Q: What does HSE06 give for a vacancy of Ge next to interstitial H in α-quartz GeO2 in P3121 (remark: v_Ge–H_i(-3) may not be converged; v_Ge–H_i can rearrange into a lower defect)?
A: The net spin moment (charge -3) is 0 μB.

Q: What does r²SCAN+rVV10 give for a (110) slab of InMg2AgTe4 in #121 (top layer Mg2Te2, then AgInTe2, from the bulk band edges)?
A: The electron affinity is 4.07 eV.

Task: estimate the r²SCAN+rVV10 with HSE06 band edges result for As-site Mg (MgAs) in anorpiment (arsenic(III) sulfide) (2i site at (0.06, 0.14, 0.33), under the growth conditions most favorable for the defect).
Answer: formation energy with Fermi level at valence band top (charge +1) 0.80 eV and formation energy with Fermi level at valence band top (charge -1) 2.75 eV

Q: What does r2SCAN give for a (20-1) slab of Al3ZnSr2 in #8 (top layer Sr, then Al and Al)?
A: The work function is 2.51 eV.

Task: estimate the r²SCAN with HSE06 band edges result for interstitial W in wurtzite GaN in P63mc (remark: further charges may be stable).
Answer: unpaired electrons (charge +5) 1, unpaired electrons (charge +4) 0.00, unpaired electrons (charge +3) 1, unpaired electrons (charge +1) 1 and unpaired electrons (charge 0) 0.00

Task: estimate the DD-RSH-CAM result for Sn on Bi's site in Bi2CuSbO6 in P21/c.
Answer: transition level above valence band (+1/-1) 2.16 eV and transition level below conduction band (+1/-1) 1.65 eV

Task: estimate the r2SCAN result for the (10-11) surface of Mg2Cu3Si in P63/mmc (ending in half a plane of Si over MgCu).
Answer: outer atoms move out from slab middle (Si) -0.16 Å

Q: What does r²SCAN+rVV10 with HSE06 band edges give for a missing Al atom (VAl) in Al4CdSb4S in #160 (Wyckoff position 3a (0, 0, 0.79))?
A: The unpaired electrons (charge -1) is 2, the unpaired electrons (charge -2) is 1 and the unpaired electrons (charge -3) is 0.00.

Task: estimate the HSE06 result for a (130) slab of AuLaBaTe2S in #63 (top layer Au, then S, from the bulk band edges).
Answer: electron affinity 3.01 eV

Q: What does r2SCAN give for a (001) slab of W3MgK4O12 in #2 (top layer a half layer of K, then O, from the bulk band edges)?
A: The electron affinity is 0.57 eV.

Q: What does HSE06 give for a missing S atom (VS) in Ge4Se3S in #2?
A: The transition level above valence band (+2/0) is 0.51 eV, the transition level below conduction band (+2/0) is 0.95 eV, the transition level above valence band (0/-1) is 0.92 eV, the transition level below conduction band (0/-1) is 0.55 eV, the transition level above valence band (-1/-2) is 0.97 eV and the transition level below conduction band (-1/-2) is 0.50 eV.

Q: What does r2SCAN give for a random alloy of Ni3Si0.75Fe0.25 in Pm-3m?
A: The mixing energy is 19.6 meV/atom, the interaction parameter is 0.419 eV per shared site, the net spin moment is 0.41 μB/atom, the density is 8.33 g/cm³ and the volume above Vegard's law is 0.1 %.

Task: estimate the r2SCAN result for a (101) slab of ZnCaF4 in #88 (top layer F, then Ca, from the bulk band edges).
Answer: electron affinity 1.26 eV

Task: estimate the r²SCAN with HSE06 band edges result for the H interstitial (H_i) in lithium peroxide (Li2O2) in #189 (remark: further charges may be stable).
Answer: emission width at 300 K (electron capture at charge 0) 0.96 eV

Task: estimate the HSE06 result for a (10-1) slab of ZrSe2S in #11 (top layer S, then 2 Se, from the bulk band edges).
Answer: ionization energy 5.80 eV

Task: estimate the r²SCAN with HSE06 band edges result for a Bi self-interstitial (Bi_i) in Bi6SeO12 in #148 (remark: further charges may be stable).
Answer: unpaired electrons (charge +5) 0.00, unpaired electrons (charge +3) 0.00, unpaired electrons (charge +2) 1 and unpaired electrons (charge +1) 0.00